Calculations on substitutional Ba on the Sr site in KSr₂Nb₃O₉ (space group P3̄m1) (1 of 4 replaced) with PET-OMat-S (machine-learned potential) yield a substitution energy E_sub of 0.06 eV.
Calculations on USiSe (space group I4/mmm) with MS-B86bl yield a net magnetization of 0.55 μB per atom.
Calculations on Na₂Li₂IrO₄ (001) (space group C2/m) (slab thickness = 6.0 Å) with DFT (PBEsol) yield a surface energy γ of 0.41 J m⁻².
With DFT (PBEsol), we obtain for MnGa₁₂ (001) (space group Im3̄) (slab thickness = 7.5 Å) a net magnetization of 0.20 μB per atom.
With HSE06+D3(BJ), we obtain for a two-dimensional crystal of Sr₂FeO₃Br (space group P4/nmm) (1L) a net magnetization of 0.71 μB per atom.
With DFT (PBEsol), we obtain for Li₄SnO₄ (space group Cmcm) a static k value of 7.5.
With r2SCAN+rVV10, we obtain for Ru substituting for Ni in LaNiO3 (space group R-3c) (25% Ru) a DOS near E_F (about ±0.4 eV) of 0.232 states/eV per atom, a degree of spin polarisation around E_F of -27.59 %, a total magnetic moment per cell of 7.659 Bohr magnetons and a maximum atom-resolved spin moment of 1.700 Bohr magnetons.
Calculations on neutral N in an interstitial position in TaMnNi₁₄ (space group P4/mmm) (32 atoms per supercell) with HLE17 yield a DOS near E_F (about ±0.4 eV) of 1.028 states/eV per atom, a degree of spin polarisation around E_F of -53.16 %, a total magnetic moment per cell of 16.44 Bohr magnetons and a maximum atom-resolved spin moment of 3.951 Bohr magnetons.
With TM, we obtain for a neutral Pd vacancy in PtPdAuBi (space group F-43m) (32-atom cell, from the pure elements) (remark: doubtful: it includes the strain energy of another functional's geometry) a formation energy E_f of 0.53 eV.
Calculations on substitutional Al on the Ni site in Ni₂Si₃ (space group P6₃/mmc) (1 of 12 replaced) with DFT (PBEsol) yield a DOS near E_F (about ±0.4 eV) of 0.278 states/eV per atom.
With DFT (PBEsol), we obtain for BaAg₂Ge₂ (space group I4/mmm) a DOS near E_F (about ±0.4 eV) of 0.366 states/eV per atom.
Calculations on the (11-20) surface of V4GaGeC2 (space group P-6m2) (4.4 Å film) with HSE06 hybrid DFT yield a workfunction of 3.83 eV.
Calculations on the (10-11) surface of IrCo (space group R-3m) (4.5 Å film) with HSE12 (remark: doubtful: it includes the strain energy of another functional's geometry) yield a surface energy γ of 2.41 J m⁻².
With MS-B86bl, we obtain for TiNb₂Mo₃ (space group P4/mmm) a DOS near E_F (about ±0.2 eV) of 1.103 states/eV per atom.
Calculations on Ta substituting for Ti in Ti2NbZn3 (space group P4/mmm) (1 in 8) with DFT (PBEsol) yield a DOS near E_F (about ±0.4 eV) of 0.804 states/eV per atom.
Calculations on Hf3Zn2Pb (space group P4/mmm) with r2SCAN meta-GGA yield an atomic volume of 19.6 Å3/atom.
Calculations on substitutional P on the Ge site in GeSi₁₂C (space group R3m) (1 of 4 replaced) with HSE06 hybrid DFT (remark: doubtful: it includes the strain energy of another functional's geometry) yield a substitution energy E_sub of 0.09 eV.
With DFT (PBEsol), we obtain for RaAg₂SnS₄ (space group I222) a softest optical mode frequency at q = 0 (negative if unstable) of 37.15 cm^-1.
With HSE06 hybrid DFT, we obtain for NaTlCdTe2 (space group C2/m) a computed width of the largest electronic gap close to E_F of 1.653 eV and a computed HOMO-LUMO energy gap ΔE_HL of 1.653 eV.
With HSE06 hybrid DFT, we obtain for CaMg₃Nb₂N₆ (space group P1) a conduction-band effective mass of 0.61 mₑ.
With HSE06 hybrid DFT, we obtain for a neutral I-on-Pt antisite defect in a sheet of AcPtI (24 atoms per supercell) a computed width of the largest electronic gap close to E_F of 0.783 eV and a computed HOMO-LUMO energy gap ΔE_HL of 0.000 eV.
With HSE06 hybrid DFT, we obtain for substitutional Mn on the Fe site in KFeO₂ (space group I4̄2d) (1 of 8 replaced) an a-axis lattice constant of 5.692 Å, a cell length c of 7.757 Å, a mean dopant–neighbour distance over the 4 closest atoms of 1.853 Å and a ΔV_atom/V_atom of -1.376 %.
With PET-OMat-S (machine-learned potential), we obtain for Mg₄Ir₂GeSi (112̄0) (space group P6̄m2) (slab thickness = 10.5 Å) a surface energy γ of 1.18 J m⁻².
Calculations on ordered PbS₀.₁₂₅Se₀.₈₇₅ (space group Pmmm) with LC-ωPBE yield a computed width of the largest electronic gap close to E_F of 5.454 eV and a computed HOMO-LUMO energy gap ΔE_HL of 5.454 eV.
Calculations on CaPt₂ (101̄0) (space group P6₃/mmc) (slab thickness = 13.9 Å) with r2SCAN meta-GGA yield a workfunction of 3.29 eV.
With DFT (PBEsol), we obtain for substitutional N on the C site in MgScZr₂C (space group P4/mmm) (1 of 6 replaced) a substitution energy E_sub of -2.44 eV.
With DFT-LDA, we obtain for CuZnOS (space group P3m1) an atomic volume of 13.8 Å3/atom.
Calculations on ScCuOS (101) (space group P4/nmm) (slab thickness = 6.6 Å) with MACE-MPA-0+D3(BJ) (machine-learned potential) yield a surface energy γ of 0.92 J m⁻².
With DFT (PBEsol), we obtain for a neutral In vacancy (site 2 of 2) in AgCuIn₄ (space group Cccm) (36 atoms per supercell) a DOS near E_F (about ±0.4 eV) of 0.353 states/eV per atom.
With r2SCAN+D3(BJ), we obtain for ScHI₂ (space group R3m) (remark: doubtful) a conduction-band effective mass of 1.07 mₑ.
With DFT (PBEsol), we obtain for BaPtGa (space group P4/nmm) (remark: without LO-TO splitting) a highest Γ-point phonon frequency of 186 cm^-1.
With HSE06 hybrid DFT, we obtain for SrMg₅In₆ (010) (space group Cmmm) (slab thickness = 21.2 Å) (remark: doubtful) a DOS near E_F (about ±0.2 eV) of 0.434 states/eV per atom.